According to r²SCAN, interstitial H paired with Cl substituting for Cu in cubic Cu in #225 (108-atom host supercell, defects separated by 2.46 Å, no host atom adjacent to both, 5 copper atoms next to the hydrogen) has a nearest H–Cu separation of 1.67 angstrom.